formula; symmetry; case; functional; remark; result
NiAs-type ScTe; -; point defect Ti_Sc, +1% biaxial strain in the (0001) plane, 1/18 doping; DFT-PBEsol; -; substitution energy 1.30 eV
HfTe2; P-3m1; sheet, 3 layers; PBE+D3(BJ); -; density of states within about 0.2 eV of the Fermi level 0.280 states/eV per atom
In; Im-3m; (111) surface, 14.3 Å film; DFT-PBE; -; "mean distance to the nearest neighbour 3.221 Å; distance between the film's outermost nuclei 12.68 Å; shortest distance between two atoms 3.169 Å"
calcite-type FeBO3; -; point defect Zn_Fe, 1/8 substitution; DFT-PBE; doubtful; "calculated widest gap near the Fermi level 0.553 eV; calculated gap between filled and empty levels 0.000 eV"
diamond-cubic Ge; Fd-3m; (111) surface, 16.4 Å film, hydrogen-capped; DFT-PBEsol; -; calculated band gap 0.26 eV
BaGa2As2; P21/c; (010) surface, 9.9 Å film; BLYP+D3; -; ionization energy 2.82 eV
Ti4GaAl3; Pmmm; -; DFT-PBE; -; density of states within about 0.4 eV of the Fermi level 0.858 states/eV per atom
Ti2ZrN3; Immm; (001) facet, 13.8 Å thick; PET-OMAD-S (machine-learned potential); -; surface energy 3.20 J/m2
Mo3Nb2; C2/m; (100) facet, 13.0 Å thick; r2SCAN+SOC; doubtful: it includes the strain energy of another functional's geometry; surface energy 3.11 J/m2
Pt2LaSi2; P4/nmm; (110) facet, 4.3 Å thick; PET-MAD-S 1.6 (machine-learned potential); -; surface energy 1.28 J/m2
hexagonal La2O3; P-3m1; neutral point defect Cu_i, supercell size: 30 atoms, chemical potential limit: La-rich; SevenNet-l3i5 (machine-learned potential); -; formation energy 3.46 eV
HfVS4; P2/m; 2D slab, 1 layer thick; DFT-PBE; doubtful: it includes the strain energy of another functional's geometry; formation energy -1.22 eV/atom
Ag2Au; P-3m1; -; DFT (r2SCAN); -; "density of states within about 0.2 eV of the Fermi level 0.263 states/eV per atom; mean Fermi velocity 13.49 10⁵ m/s"
Cd5S2SeTe2; Cm; neutral point defect S_i, 30-atom simulation cell; hybrid DFT (HSE06); -; "calculated widest gap near the Fermi level 1.065 eV; calculated gap between filled and empty levels 1.065 eV"
HfTiTeSe3; -; sheet; AM05; doubtful; density of states within about 0.4 eV of the Fermi level 0.274 states/eV per atom
willemite-II Si3N4; I-43d; Se substituting for N, 1 in 16; PBE+D3; doubtful: it includes the strain energy of another functional's geometry; substitution energy 6.59 eV
ZrTiPTe2; -; 2D slab; DFT-PBE; -; "lattice constant a 3.740 Å; lattice constant b 6.498 Å; height between the outermost atoms 6.601 Å"
Sr2NBr; R-3m; O substituting for N, 1 in 7; DFT-PBE; doubtful; "net spin moment of the cell 0.107 μB; largest spin moment on one atom 0.003 μB"
ZnBeS2; R3m; (11-20) facet, 5.4 Å thick; DFT-PBEsol; -; surface energy 0.59 J/m2
SnSi2C3; Cm; point defect Al_Si (site 1 of 4), 1/8 substitution; r2SCAN+D3(BJ); -; substitution energy 1.08 eV
AlCo2Fe3; P4/mmm; -; EAM (force field); -; bulk modulus 117 GPa
Ni9Fe2Mn; P-3m1; -; SevenNet-0 (machine-learned potential); -; volume 11.1 Å³/atom
AlInBAs3; P3m1; -; DFT-PBE; -; "elastic constant C33 167.6 GPa; elastic constant C44 33.44 GPa"
delta′-Ti2N; -; -; DFT-PBEsol; -; density of states within about 0.4 eV of the Fermi level 0.464 states/eV per atom
SbSeI; P2_1/c; -; rev-vdW-DF2; -; "lattice constant a 4.144 Å; lattice constant b 10.51 Å; lattice constant c 8.727 Å"
CdMg4O5; R-3m; -; DFT-PBE; -; "lattice constant a 3.070 Å; lattice constant c 38.16 Å; density 4.632 g/cm³; mean distance to the nearest neighbour 2.157 Å; mean distance from Cd to its 6 nearest neighbours 2.353 Å"
TaWTe4; P-6m2; I substituting for Te (next to 3 W), 6.25% I; DFT (LDA); doubtful: the cells may differ in a second way, such as a distortion that only some of them made, so their differences needn't come from the stated change; density of states within about 0.4 eV of the Fermi level 0.447 states/eV per atom
WMoS4; R3m; Ta substituting for Mo, 1 in 4; PBE+D3(BJ); -; "lattice constant a 3.182 Å; lattice constant c 35.46 Å; mean distance from the doped site to its 6 nearest neighbours 2.430 Å; change in volume per atom 0.068 %"
CoCuBaAs2; I-4m2; (100) facet, 8.3 Å thick; PW91; doubtful: it includes the strain energy of another functional's geometry; surface energy 0.76 J/m2
W; Im-3m; (111) surface, 7.4 Å film; DFT (r2SCAN); -; density of states within about 0.2 eV of the Fermi level 0.937 states/eV per atom
GaInSe2; R3m; -; PBE+D3(BJ); -; calculated smallest direct gap 0.325 eV
Hf2PtNiSn2; R3m; (11-20) surface, 6.6 Å film; PW91; doubtful: it includes the strain energy of another functional's geometry; surface energy 1.90 J/m2